Calculated properties

RhCu5 [P-3m1] by PBEsol -> density of states within about 0.2 eV of the Fermi level 0.550 states/eV per atom
Zr3AlSe [Cmcm, #63], in the Zr3AlS lattice by HSEsol -> density of states within about 0.2 eV of the Fermi level 0.526 states/eV per atom
Cu2Al3 [P-3m1, #164], under uniaxial strain of +0.8% in the [1-100] direction by HSE12 -> density of states within about 0.2 eV of the Fermi level 0.168 states/eV per atom
La2Sb [I4/mmm, #139], +3.6% equibiaxial strain in (001), other strain components zero by r2SCAN -> density of states within about 0.2 eV of the Fermi level 1.321 states/eV per atom, energy relative to the unstrained cell 29.77 meV/atom, mean in-plane stress, positive in tension 3.674 GPa
Sn6CuTeSe [P-6] by PBEsol -> density of states within about 0.2 eV of the Fermi level 0.458 states/eV per atom
TiPtNi2Si4 [Pm, #6], under uniaxial strain of -3% in the [001] direction by LAK -> density of states within about 0.2 eV of the Fermi level 0.497 states/eV per atom
Au3Cd [I4/mmm, #139], under uniaxial strain of -2% in the [110] direction by BEEF-vdW -> density of states within about 0.2 eV of the Fermi level 0.297 states/eV per atom, mean Fermi velocity 13.34 10⁵ m/s, energy relative to the unstrained cell 2.018 meV/atom, uniaxial stress, positive in tension -1.664 GPa
HfTiAg [I4mm, #107] by v2-sregTM -> density of states within about 0.2 eV of the Fermi level 0.473 states/eV per atom, mean Fermi velocity 4.065 10⁵ m/s
YZrFe2CGe2 [Cm, #8] by PBEsol -> density of states within about 0.2 eV of the Fermi level 0.524 states/eV per atom
BaPd2Sb2 [I4/mmm, #139] by MS-B86bl -> density of states within about 0.2 eV of the Fermi level 0.408 states/eV per atom
Mg5La [P4/mmm, #123] by PBEsol -> density of states within about 0.2 eV of the Fermi level 0.522 states/eV per atom
MnAgIn2Te4 [I-42m, #121], +3% equibiaxial strain in (001), other strain components zero by HSE06 -> density of states within about 0.2 eV of the Fermi level 0.313 states/eV per atom, spin polarisation near the Fermi level -50.08 %, largest spin moment on one atom 4.494 μB
HgSnSeTe [P4/mmm, #123] by vdW-DF3-opt2 -> density of states within about 0.2 eV of the Fermi level 0.385 states/eV per atom, mean Fermi velocity 6.587 10⁵ m/s
Ta3W3Ti2 [Immm, #71] by PBEsol -> density of states within about 0.2 eV of the Fermi level 1.081 states/eV per atom
Au7Pt [I4/mmm, #139] by LDA -> density of states within about 0.2 eV of the Fermi level 0.320 states/eV per atom
NbAg2 [P6/mmm, #191], in the NbCu2 lattice by WC -> density of states within about 0.2 eV of the Fermi level 0.254 states/eV per atom, mean Fermi velocity 7.068 10⁵ m/s